formula	space group	system	functional	remark	result
aqueous Si–N cleavage of the SiF3-NHSiF3 cluster model of SiN_x with water as the reactant and H3PO4 as the promoter	-	microsolvated by 3 extra waters, 1 mol/L etchant, associative route	PBE0-D3(BJ)/SMD//B3LYP-D4	this method missed its lab check	Gibbs free energy of the reactant complex relative to the separated reactants at 25 °C 14.4 kJ/mol; ΔG(INT1, adduct) at 25 °C relative to separated reactants -3.0 kJ/mol; Gibbs free energy of TS2 (Si–O bond formation with H transfer) relative to the separated reactants at 25 °C 36.7 kJ/mol; second-intermediate free energy referenced to the free reactants (adduct, 25 °C) 12.5 kJ/mol; TS3 Gibbs energy vs. free reactants (2 H transfers, 25 °C) 32.1 kJ/mol; Gibbs energy ΔG at 25 °C of the third intermediate (an adduct) referenced to infinitely separated reactants -9.6 kJ/mol
a-InGaZnO4 at a low density of 5.53 g/cm³	-	O atom (bonded to 3 Ga; 3.27 Å from the defect) at interstitial H (charge +1; as a hydroxyl; nearest metals Ga at 2.3 Å, Zn at 2.4 Å, Zn at 2.5 Å, Zn at 2.5 Å and Ga at 2.9 Å)	DFT-r2SCAN	not checked against measurements; a learned potential made the glass; without the cell's charged background, about 0.2 eV higher per unit of positive charge; with the core hole its sign may differ	O 1s XPS binding energy shift (initial-state approximation) referenced to the mean of all O sites in the defect-free film -0.15 eV; initial-state ΔBE(O 1s) vs. the same atom without the defect -0.04 eV
clean TiN(100) surface	-	C atom (in C9H17N2Zr; bonded to H, 2 C and Zr; one of 5 alike) of the adsorbed product of the step ZrCp(NMe2)3 → Zr(C5H5)(NMe2)2* + NMe2*, coverage 0.86 × 10¹⁴ cm⁻²	r2SCAN on r2SCAN+rVV10 geometries	the program warned about the relaxation's electronic state; the product may have lower forms	atoms-in-molecules (AIM) charge on C in the ground state -0.21 e; Bader charge of C with the core hole (hole charge included) -1.32 e; adsorbate's uptake of Bader electrons in response to core ionisation (overstates the charge transfer) 0.88; range of initial-state C 1s core-level shifts among like atoms (max − min) 0.08 eV
reaction Ni(Me-amd)2(g) + 7 CH3CH(CH3)OH(g) → Ni(s) + 7 CH3C(CH3)O(g) + 2 N2(g) + 8 CH4(g)	-	Me-amd: N,N'-dimethylacetamidinate	CCSD(T) with measured sublimation enthalpies	-	enthalpy of reaction at 298 K -3.15 eV
bare Ir(111)	-	band of the umbrella of CH3 bonded to N (mixed with the antisymmetric deformation of CH3 bonded to N; 7 modes per cell) at the reacting site after the step Hf(NMe2)4 → Hf(NMe2)3* + NMe2*, 1.0 nm² cell	DFT-PBEsol	such values missed their lab check in r2SCAN+rVV10; the product may have lower forms	intensity-weighted mean harmonic frequency 1370 cm-1
reactant complex of the gas-phase ligand exchange Rh(hfac)(CO)2 + AlCl3 → RhCl(CO)2 + Al(hfac)Cl2	-	singlet; hfac: hexafluoroacetylacetonate	PBE0-D3(BJ)//ωB97X-D3(BJ)	not checked against measurements	ΔH_298 with respect to the isolated reactants -71.6 kJ/mol
Al(CH3CH(CH3)O)(CH3)2(g) + CH3OH(g) → Al(CH3CH(CH3)O)(CH3O)(CH3)(g) + CH4(g)	-	-	transition-state theory with Eckart tunneling on r2SCAN-D4//ωB97X-D3(BJ)	the same calculation in ωB97M-V missed its lab check on rates; overstated, as the saddle lies below the reactants	log10 of the bimolecular rate constant in cm³/(molecule·s) at 100 °C (high-pressure limit) -11.2; log10 of the bimolecular rate constant in cm³/(molecule·s) at 200 °C (high-pressure limit) -12.0; log10 of the bimolecular rate constant in cm³/(molecule·s) at 300 °C (high-pressure limit) -12.5; log10 of the bimolecular rate constant in cm³/(molecule·s) at 400 °C (high-pressure limit) -12.9
cubic Y2O3	Ia-3, cubic	aluminum-on-yttrium substitution neighboring an aluminum-on-yttrium substitution, charge -1, spin 1/2, on the Y site with 6 O at a mean 2.28 Å and the Y site with 6 O at a mean 2.28 Å, about C1 symmetry, nucleus: Y with 6 O at 2.24 to 2.39 Å, 3.83 Å from the atom with the most spin	PBEsol on HSE06 geometries	-	integrated spin magnetization in the atom's Voronoi volume 0.109 electrons